{"compound": "ZrAgZnIn", "space_group": "Pmmm", "method": "DFT (r2SCAN)", "mean Bader effective charge QB of Zr [e]": 1.36, "mean Bader effective charge QB of Ag [e]": -0.69, "mean Bader effective charge QB of Zn [e]": -0.35, "mean Bader effective charge QB of In [e]": -0.32}
{"compound": "CsLiCdBr4", "space_group": "P21/m", "method": "r2SCAN+rVV10", "me*[010] [m0]": 0.41, "effective mass of electrons in the [101] direction [m0]": 0.46, "electron mass 19° off the [10−1] direction [m0]": 0.55}
{"compound": "Mg", "space_group": "I4/mmm", "method": "DFT (r2SCAN)", "ρ × λ (worst axis) [×10⁻¹⁶ Ω m²]": 9.78}
{"compound": "MnNi3", "space_group": "Pmmm", "method": "DFT (r2SCAN)", "Mn 3d contribution to N(EF) in states per eV per Mn atom": 0.24, "Ni 3d contribution to N(EF) in states per eV per Ni atom": 0.71}
{"compound": "KCaPu2Br8", "space_group": "P2/m", "method": "r2SCAN+U", "centroid of the occupied Br 4p PDOS (EF = 0) [eV]": -4.34}
{"compound": "Mg2VF6", "space_group": "P42/mnm", "method": "hybrid DFT (HSE06)", "calculated minimum direct band gap [eV]": 3.89}
{"compound": "La6BiSe4", "space_group": "Cmcm", "method": "r2SCAN+rVV10", "net magnetic moment μ [Bohr magnetons per atom]": 0.00}
{"compound": "RuPd₄Al₅", "space_group": "P4/mmm", "method": "DFT (r2SCAN)", "reflectance at 450 nm [%]": 30, "reflectance at 550 nm [%]": 53, "reflectance at 633 nm [%]": 66, "reflectance at 650 nm [%]": 67}
{"compound": "Fr₂SnCl₄", "space_group": "I4/mmm", "method": "r2SCAN+rVV10", "mean Bader effective charge QB of Fr [e]": 0.89, "mean Bader effective charge QB of Sn [e]": 1.32, "mean Bader effective charge QB of Cl [e]": -0.77}
{"compound": "Ba₂Rh₄Ge₅", "space_group": "Cmcm", "method": "DFT (r2SCAN)", "average atomic basin volume of barium from Bader analysis [Å³]": 25.2, "average atomic basin volume of rhodium from Bader analysis [Å³]": 19.8, "average atomic basin volume of germanium from Bader analysis [Å³]": 18.7}
{"compound": "BaAg₂BiS₄", "space_group": "I-42m", "method": "r2SCAN+rVV10", "bare intraband plasma frequency ħω_p [eV]": 2.53, "minimum Drude plasma frequency over polarization directions [eV]": 0.64, "lowest plasmon energy [eV]": 1.25, "spectral width of the transmission window above the plasmon [eV]": 0.00, "fraction of incident sunlight absorbed by an opaque specimen [%]": 69, "visible light transmittance of a 10 nm film [%]": 51}
{"compound": "Zr₃In₃Al₂", "space_group": "P-62m", "method": "DFT (r2SCAN)", "colour parameter L*": 77, "redness (a*)": -3, "CIE b*": 4, "chroma C*": 5}